ωB97M-V/SMD//B3LYP-D4 predicts that the second intermediate species formed when an aqueous OH⁻ ion breaks the silicon–germanium bond of the SiGe model compound SiH2(GeH3)-GeH3 (2 further explicit waters, etchant at 1 mol/L, associative path; at this point: with the bond broken and a new group on the center) has an intrinsic atomic orbital (IAO) charge on the Si center of 0.88 e, an intrinsic atomic orbital (IAO) charge of the departing germanium of -0.37 e and a Si-O Wiberg bond order (new bond) of 0.74.
ωB97M-V/SMD//B3LYP-D4 predicts that the third transition state in the aqueous cleavage of the Si-Ge bond of SiH2(GeH3)-GeH3 (a cluster model of SiGe) by water (6 further explicit waters, in pure water, associative path; at this point: 2 H transfers) has an intrinsic atomic orbital (IAO) charge on the Si center of 0.87 e and an intrinsic atomic orbital (IAO) charge of the departing germanium of -0.15 e.
ωB97M-V/SMD//B3LYP-D4 predicts that the second intermediate in the aqueous cleavage of the Si-Si bond of Si(SiH3)2F-SiH3 (a cluster model of silicon) by water (helped by H3PO4) (3 further explicit waters, etchant at 1 mol/L, associative path; at this point: with the bond broken and a new group on the center) has an intrinsic atomic orbital (IAO) charge on the Si center of 1.07 e, an intrinsic atomic orbital (IAO) charge of the departing silicon of -0.19 e and a Si-O Wiberg bond order (new bond) of 0.78.
ωB97M-V/SMD//B3LYP-D4 gives the 3rd TS for Si-Ge cleavage with OH⁻(aq) as the etching species and the Si(GeH3)(OH)2-GeH3 cluster standing in for SiGe (2 further explicit waters, etchant at 1 mol/L, associative path; at this point: H transfer) an intrinsic atomic orbital (IAO) charge on the Si center of 1.58 e and an intrinsic atomic orbital (IAO) charge of the departing germanium of -0.11 e.
ωB97M-V/SMD//B3LYP-D4 gives the second intermediate in the aqueous cleavage of the Si-Si bond of Si(OH)3-Si(OH)3 (a cluster model of silicon) by F⁻ (3 further explicit waters, etchant at 1 mol/L, associative path; at this point: with the bond broken and a new group on the center) an intrinsic atomic orbital (IAO) charge on the Si center of 1.98 e, an intrinsic atomic orbital (IAO) charge of the departing silicon of 0.81 e and a Si-F Wiberg bond order (new bond) of 0.61.
ωB97M-V/SMD//B3LYP-D4 gives the third transition state in the aqueous cleavage of the Si-Ge bond of SiH(GeH3)2-GeH3 (a cluster model of SiGe) by F⁻ with NH4⁺ (3 further explicit waters, etchant at 1 mol/L, its parts already together, associative path; at this point: Si-O forms and H transfer) an intrinsic atomic orbital (IAO) charge on the Si center of 0.77 e, an intrinsic atomic orbital (IAO) charge of the departing germanium of -0.15 e and a forming-bond Si–O Wiberg index of 0.35.
ωB97M-V/SMD//B3LYP-D4 predicts that the fourth intermediate in the aqueous cleavage of the Si-Si bond of SiF3-Si(OH)3 (a cluster model of silicon) by F⁻ (3 further explicit waters, etchant at 1 mol/L, associative path; at this point: with the bond broken and a new group on the center) has an intrinsic atomic orbital (IAO) charge on the Si center of 2.00 e and an intrinsic atomic orbital (IAO) charge of the departing silicon of 0.81 e.
ωB97M-V/SMD//B3LYP-D4 gives the intermediate in the aqueous cleavage of the Si-Ge bond of SiH2(OH)-GeH3 (a cluster model of SiGe) by water (helped by H3PO4) (3 further explicit waters, etchant at 1 mol/L, direct path with no adduct; at this point: with the bond broken and a new group on the center) an intrinsic atomic orbital (IAO) charge on the Si center of 1.38 e and an intrinsic atomic orbital (IAO) charge of the departing germanium of -0.32 e.
ωB97M-V/SMD//B3LYP-D4 predicts that the third transition state in the aqueous cleavage of the Si-Si bond of SiH-Si at a corner of a ten-atom cage cut from silicon and capped with H, as on a (111) face (a cluster model of silicon) by OH⁻ with N(CH3)4⁺ (3 further explicit waters, etchant at 1 mol/L, its parts already together, associative path; at this point: H transfer) has an intrinsic atomic orbital (IAO) charge on the Si center of 0.70 e and an intrinsic atomic orbital (IAO) charge of the departing silicon of -0.08 e.